Within ωB97X-D3(BJ), gaseous NbF5(SMe2)⁻ (doublet, anion of: (dimethyl sulfide)pentafluoroniobium) is found to have a Hirshfeld partial charge on niobium of 0.69 e, a minimum Hirshfeld charge on a single F atom of -0.40 e, a max. Hirshfeld charge on one F atom of -0.32 e, a Hirshfeld charge on the dimethyl sulphide ligand of 0.07 e, a Hirshfeld spin on Nb of 0.81 and a lowest Hirshfeld spin population among the fluorine atoms of 0.00.